DFT results

Crystal, Symmetry, System, Functional, Remark, Result
CdPd2Ag, Fm-3m, -, r²SCAN, -, density of states within about 0.2 eV of the Fermi energy 0.241 states/eV per atom; average electron speed at the Fermi level 8.774 10⁵ m/s
Sc4CoPt2Pd, R-3m, -, r²SCAN, -, density ρ 8.901 g/cc; average nearest-neighbor distance ⟨d_NN⟩ 2.755 Å; unit cell dimension a 4.595 Å; c-axis lattice parameter 22.51 Å; average Co-site bond length (8 nearest neighbors) 2.783 Å
Rh7Co, Fm-3m, -, PBEsol, not the ground state, min. optical phonon freq. at Γ (imag. as negative) 116.7 cm^-1
Sb6WO12, R-3, -, HSE06, -, density ρ 5.678 g/cc; average nearest-neighbor distance ⟨d_NN⟩ 1.958 Å; unit cell dimension a 11.00 Å; c-axis lattice parameter 9.269 Å; average Sb-site bond length (7 nearest neighbors) 2.678 Å
A15 V3Ir, -, "+4.5% shear, axes [110] and [001]", PET-MAD-S 1.6 (machine-learned potential), -, strain energy per atom 10.03 meV/atom; σ_shear 5.322 GPa
Mo2Ni7, C2/m, -, MGGAC, -, power reflection coefficient at 589 nm 69.34 %; refractive index at 589 nm 3.322; Im(ñ) at 589 nm 4.966; refractive index at 193 nm 0.889; Im(ñ) at 193 nm 1.975
Pb2CdSSe2, I4mm, +1.6% (001) biaxial strain, rev-vdW-DF2, -, computed bandgap 0.00 eV
FeGa, Pm-3m, -, r2SCAN+SOC, -, computed bandgap 0.00 eV